Compound & System & Theory & Remark & Result \\
\hline
InGaZnO$_{4}$ (amorphous) & O atom (bonded to 1 In, 1 Ga and 1 Zn; 3.91 Å from the defect) at interstitial H (charge -1; as a hydroxyl; nearest metals Zn at 2.2 Å, Ga at 2.4 Å, Ga at 2.6 Å, In at 2.7 Å and Ga at 3.1 Å) & r2SCAN & not checked against measurements; a learned potential made the glass; the structure isn't a minimum in HSE06; metals trap two of the electrons, and in HSE06 such forms are almost never as stable as charge +1; includes a lasting rearrangement of the glass; without the cell's charged background, about 0.2 eV higher per unit of positive charge; with the core hole its sign may differ & initial-state contribution to the O 1s binding energy shift from the average over O atoms in the defect-free film 0.00 eV; O 1s BE shift (initial state only, same atom, defective minus pristine) 0.15 eV \\
amorphous In-Zn mixed oxide with a molar In-to-Zn ratio of 1:1 & In atom (bonded to 6 O; 3.68 Å from the defect) at interstitial H (charge -1; as H on metal; nearest metals Zn at 1.7 Å, In at 1.9 Å, Zn at 2.5 Å, Zn at 3.2 Å and In at 3.3 Å) & LAK on r²SCAN geometries & such values missed their lab check, which had only other elements; a learned potential made the glass; usually not the lowest form at this charge; the sign means little, as η is near 1 & C_Q (e²qQ/h) of ¹¹⁵In -209 MHz \\